[PBEsol] Ba2HfO4 (space group I4/mmm), (001) surface, 20.3 Å film (remark: doubtful: it includes the strain energy of another functional's geometry): surface energy = 0.58 J/m²
[r2SCAN] stishovite (SiO2) (space group P42/mnm), (001) surface, 4.0 Å film: surface energy = 3.24 J/m²; vs experiment: SiO2 (amorphous): mean surface energy 0.27 J/m² (surface enthalpy)
[PBE] L10 FePt(110) surface (space group P4/mmm), thickness t = 7.6 Å (remark: doubtful: it includes the strain energy of another functional's geometry): surface energy = 2.33 J/m²
[PET-OMAD-S (machine-learned potential)] monoclinic AgLiTa2Te6(010) surface (space group C2/m), thickness t = 3.7 Å: surface energy = 0.53 J/m²
[PBE] T2-Al2C2Mg(10-11) surface, thickness t = 10.5 Å: surface energy = 1.45 J/m²
[PBE] SC16 AsGa(001) surface (space group Pa-3), thickness t = 3.5 Å: surface energy = 0.25 J/m²; vs experiment: AsGa (zinc-blende, F-43m): surface energy 0.86 J/m² ((110) face)
[MACE-MPA-0 (machine-learned potential)] monoclinic CoPdSi2(100) surface (space group P2_1), thickness t = 9.3 Å: surface energy = 1.11 J/m²
[WC] tetragonal Cu2Zn(100) surface (space group I4/mmm), thickness t = 6.6 Å (remark: doubtful: it includes the strain energy of another functional's geometry): surface energy = 1.68 J/m²